Calculated properties

Formula & Space group & Case & Functional & Remark & Result \\
\hline
ZrSc4(110) slab & I4/m, #87 & d_slab = 5.1 Å & PET-OMAD-S (machine-learned potential) & - & surface energy 1.33 J m-2 \\
MgLa3Pt2AuIn2 & Amm2 & - & PET-OMAD-S (machine-learned potential) & - & lowest ω_opt(Γ) (< 0 if imaginary) 52.59 cm⁻¹ \\
PtPdLa2Mg4 & Amm2, #38 & - & SOGGA & - & atomic volume 22.8 Å^3/atom \\
Zn2PdPt5 & Pbam, #55 & neutral Zn on the Pt site (Zn_Pt) (site 3 of 3), 32 atoms/cell & v2-sregTM & - & density of states N(E) averaged over approximately E_F ± 0.4 eV 0.746 states/eV per atom \\
Ag2Ga2SSe3 & C2 & (100) surface, 5.4 Å film & HSE06 & - & valence band maximum below the vacuum level 6.63 eV \\
InAuMg(110) slab & F-43m, #216 & d_slab = 9.1 Å & HSE06 & - & computed energy band gap 0.00 eV \\
CoIrNb & P63/mmc, #194 & - & LDA & without LO-TO splitting & highest optical phonon frequency at Γ 266 cm⁻¹ \\
AlGaS3 & Pnma, #62 & - & vdW-DF2 & doubtful: it includes the strain energy of another functional's geometry & enthalpy of formation -0.98 eV atom⁻¹ \\